Calculated properties

BiNNi3 (P6_3/mmc, no. 194) by r2SCAN+rVV10 (remark: the magnetic order is undecided) -> max. atomic moment 0.31 μ_B, magnetization 0.00 T, magnitude of the spin polarisation of the Fermi-level density of states 0.00 %, energy by which FM order is favored over the best competing order -2 meV per magnetic atom
grumiplucite (Bi2HgS4) by r2SCAN+rVV10 -> E_f -0.41 eV per atom
InN5SiZr2 (P6_3/mmc, no. 194) by r2SCAN -> V/N 11.6 Å^3/atom
Ba3Fe4O9 (Im-3, no. 204) by r2SCAN+U -> V/N 18.0 Å^3/atom
TiCo5Bi (P21/m) by the learned potential PET-OMATPES, at its own relaxed structure and not DFT's -> MLIP-relaxed volume 13.60 Å^3/atom, formation energy ΔEf with structures relaxed and evaluated by a machine-learned interatomic potential -0.018 eV per atom, MLIP energy above competing phases (MLIP-relaxed structures) 104 meV per atom
B2Ca2NiRh5 (P4/mbm, no. 127) by PBEsol -> net magnetization 0.10 μB per atom
Ba2O21Sr5Ta4V2 (R32, no. 155), bands: r2scan, kelvin: 600 by r2SCAN+DMFT on the frontier bands at 600 K -> instantaneous local magnetic moment along one axis from DMFT on the frontier bands 1.01 μ_B
Ga2GeTe4 (P1) by r2SCAN+rVV10 -> E_f -0.20 eV per atom
BeCo2Ti (R-3m, no. 166), (11-26) surface plane by r2SCAN -> WF 4.16 eV
Se4Zr (P-1, no. 2) by r2SCAN+rVV10 -> V/N 24.8 Å^3/atom
ordered In0.25Al0.75Bi (P-43m, no. 215) by r2SCAN+rVV10 -> elastic shear modulus 23 GPa, Young's modulus 59 GPa
CrSi2Ti (Pmn2_1, no. 31) by r2SCAN -> E_f -0.43 eV per atom
CuSnTi2 (I4/mmm, no. 139) by r2SCAN -> E_f -0.30 eV per atom
3R-CuO2Rh by r2SCAN+rVV10 -> net magnetization 0.00 μB per atom
MoO5Zn2 (Pnnm, no. 58) by r2SCAN -> V/N 14.7 Å^3/atom
Br2SeSi (Pna2_1, no. 33) by r2SCAN -> E_f -0.76 eV per atom